Simulation summary

transition-state theory on RPBE//r2SCAN+rVV10 gives the reaction BCl3 → BCl2* + Cl* (dissociative adsorption) on bare TiN(100) surface (cell cross-section 1.16 nm² parallel to the surface) (remark: r2SCAN+rVV10 missed its lab check on barriers; its electronic state is in doubt) a log₁₀ of the first-order rate constant for reaction from the adsorbed state, in s⁻¹, at 100 °C of 10.8, a log₁₀ of the first-order rate constant for reaction from the adsorbed state, in s⁻¹, at 200 °C of 11.2, a log₁₀ of the first-order rate constant for reaction from the adsorbed state, in s⁻¹, at 300 °C of 11.5 and a log₁₀ of the first-order rate constant for reaction from the adsorbed state, in s⁻¹, at 400 °C of 11.7.

r2SCAN with HSE06 band edges + a polaron self-interaction correction predicts that a Zn dopant on a Hf site in ordered Hf$_{0.5}$Zr$_{0.5}$O$_{2}$ (space group #2) (alloy with an ordered atomic arrangement) (remark: a charge may not be stable) has a zero-phonon energy for electron capture at a centre of charge -1 of 4.14 eV, a Franck–Condon relaxation energy on electron trapping by the -1 charge state of 1.13 eV, a ⟨ħω⟩ (e⁻ capture, initial q = -1) of 50 meV, a lower bound to the Huang-Rhys S factor for electron capture at a centre in charge state -1 of 22.4, a classical ΔE$_{b}$ for nonradiative electron capture at charge -1 of 2.02 eV and an emission linewidth at 300 K for electron capture by the -1 charge state of 0.65 eV.

HSE06 on r2SCAN geometries gives a Ga atom (bonded to 4 O and 1 H; to 5 O without the defect; 1.75 Å from the defect) at an O vacancy holding two H (charge +2; as one H on metal and a hydroxyl; the missing O was bonded to 2 Ga and 1 Zn; nearest metals Ga at 1.8 Å, Ga at 1.9 Å, Zn at 3.2 Å, Ga at 3.4 Å and Ga at 3.5 Å) in amorphous Ga-Zn-O with Ga:Zn = 2:1 (remark: such values missed their lab check; a learned potential made the glass) a ⁷¹Ga QCC (C_Q) of 18.0 MHz.

HSE06 on r2SCAN geometries predicts that a Zn atom (bonded to 4 O and 1 H; to 4 O without the defect; 1.74 Å from the defect) at an O vacancy holding two H (charge +2; as one H on metal and a hydroxyl; the missing O was bonded to 1 In, 1 Ga and 2 Zn; nearest metals Zn at 2.0 Å, Zn at 2.0 Å, In at 2.2 Å, Ga at 2.4 Å and Zn at 3.4 Å) in In-Ga-Zn oxide (amorphous, 1:1:2 metal atomic ratio) (remark: such values missed their lab check; a learned potential made the glass) has a ⁶⁷Zn quadrupolar coupling constant C_Q of 9.8 MHz.

harmonic transition-state theory on optB88-vdW//rev-vdW-DF2 predicts that the reaction SiH3Cl* → SiH3* + Cl* on Si-terminated CoSi2(111) precovered with 2.7 Me-amd per nm² (1.49 nm² cell, Me-amd: N,N'-dimethylacetamidinate) (remark: the same calculation in rev-vdW-DF2 missed its lab check on clean surfaces' barriers; the layer has a lower arrangement that the search missed; the saddle is mainly another motion than the bond's breaking) has a log₁₀ of the forward rate constant k$_{f}$ (s⁻¹) at 200 °C of 3.5, a log₁₀ of the forward rate constant k$_{f}$ (s⁻¹) at 300 °C of 4.9 and a log₁₀ of the forward rate constant k$_{f}$ (s⁻¹) at 400 °C of 5.9.

RPBE at r2SCAN's lattice gives a pair made of a Ge dopant on an Y site and a N dopant on an O site in cubic Y$_{2}$O$_{3}$ (charge +3, C1 symmetry, local vibrational mode: the 2nd highest of 2, mainly a stretch of Ge-N) (remark: its lab check passed, but had no case like this; may lie within the host's longitudinal optical band) a harmonic vibrational frequency of 618 1/cm.

r2SCAN on HSE06 geometries gives a pair made of a Nb dopant on a Zr site and the O vacancy in monoclinic ZrO$_{2}$ (charge -2, spin 1/2, on the O site with 4 Zr at a mean 2.21 Å, about C1 symmetry, nucleus: Zr with 7 O at 2.05 to 2.28 Å, 3.47 Å from the atom with the most spin) (remark: not checked against measurements) a C$_{Q}$(⁹¹Zr) of -17.4 MHz.

LAK on r2SCAN geometries gives an O atom (bonded to 3 Ga; 3.08 Å from the defect) (the higher in coupling of 2 such) at an O vacancy holding one H (charge +1; as H on metal; the missing O was bonded to 3 Ga; nearest metals Ga at 1.6 Å, Ga at 2.8 Å, Ga at 3.0 Å, Ga at 3.1 Å and Ga at 3.3 Å) in amorphous Ga$_{2}$O$_{3}$ (remark: such values missed their lab check; a learned potential made the glass) a ¹⁷O quadrupolar coupling constant C_Q of 6.13 MHz.

dielectric-dependent r2SCAN hybrid on r2SCAN geometries predicts that Cr_Ga at the perfect basal screw dislocation in GaN (space group #186) (Burgers vector 1/3⟨11-20⟩, line along ⟨11-20⟩, core structure: shuffle set, in the middle of a six-membered ring, one defect per 12.7 Å of line) (remark: the same calculation in r2SCAN missed its lab check in Si) has a binding energy to the dislocation (positive = attractive) for a mid-gap Fermi level, charge state 0 at the core and +1 in the bulk of 0.82 eV.

HSE predicts that Tc on Hf's site in monoclinic HfO2 (space group P21/c) (charge +2, spin 1/2, about C1 symmetry, nucleus: Hf with 7 O at 2.04 to 2.25 Å, 3.42 Å from the atom with the most spin) (remark: hardly checked against measurements for such a metal; the isotropic part lacks core polarization) has a ¹⁷⁷Hf principal hyperfine coupling constant (smallest in magnitude) of 17.8 MHz, a ¹⁷⁷Hf principal hyperfine coupling constant (middle by magnitude) of 18.2 MHz and a ¹⁷⁷Hf principal hyperfine coupling constant (largest in magnitude) of 23.0 MHz.

PW6B95-D3(BJ)//ωB97X-D3(BJ) (ωB97X-V for some structures) gives the product complex of the gas-phase ligand exchange NiH(tmeda)Cl + SiH4 → NiH2(tmeda) + SiH3Cl (triplet; tmeda: tetramethylethylenediamine) (remark: not checked against measurements; a ground state's spin is unsure) a ΔH(298 K) relative to separated reactants of 52.9 kJ mol⁻¹.

r²SCAN predicts that a SnS-type SiGeSeTe monolayer in which Si and Te sit on the upper side and Ge and Se on the lower side (with the polar displacement along the diagonal, on its own relaxed lattice) (remark: not checked against measurements; the gap closes away from the polar form, so it's sensitive to the k-mesh) has an energy difference ΔE relative to the polar phase of 61.82 meV per 4-atom cell.

B3LYP-D4/C-PCM predicts that the first transition state for cleavage of the Si-N bond in the silicon nitride cluster model Si(OH)$_{3}$-NH$_{2}$ by aqueous OH⁻ (2 further explicit waters, etchant at 1 mol/L, associative path; at this point: Si-O forms) has a length of the Si–N bond to the leaving group of 1.714 Å, an absolute value of the imaginary frequency of 157 1/cm, a d(Si–O) of the forming bond of 2.406 Å and an attack angle relative to the bond to the leaving group of 81 deg.

r2SCAN ΔSCF predicts that an O atom (bonded to 1 Al at 1.83 Å and 2 Hf at 2.02 to 2.19 Å; bonded to the added Al; 1.9 Å into the monoclinic HfO2(010) from the electrode's outer plane) at Al on Ti's site (in the electrode's outer plane) in a stack of monoclinic HfO$_{2}$(010) sandwiched between TiN(001) electrodes with an excess of 7.5 O atoms/nm² (remark: atoms' shifts narrowly missed their lab check; one small model of the interface; the shift's zero is unsure by a few tenths of an eV) has a ΔE$_{B}$(O 1s) with respect to the mean E$_{B}$ 3 to 5.5 Å from the metal in monoclinic HfO$_{2}$(010) without the defect of -0.49 eV.

GGA-PBEsol predicts that the band of the rock of CH3 bonded to Si (mixed with the Si-C stretch of CH3 bonded to Si; the 3rd highest in wavenumber of 3 such; one mode per cell) at the reacting site before the step O-H* + HfCl4 → O-HfCl3* + HCl on α-cristobalite SiO$_{2}$(101) with a trimethylsiloxy grafting density of 2.4 nm⁻² and 2.4 OH groups per nm² (cell covering 1.6 square nanometres) (remark: not checked against measurements; one of several forms of this termination) has an IR intensity per cell with the field normal to the surface of 0.8 km/mol.

HSE gives an As dopant on a Se site in ordered Mg$_{0.5}$Zn$_{0.5}$Se (space group #115) (ordered compound, μ$_{i}$ set to the pure elements) (remark: not checked against measurements) a defect formation energy at the valence band maximum (q = -1) of 3.93 eV.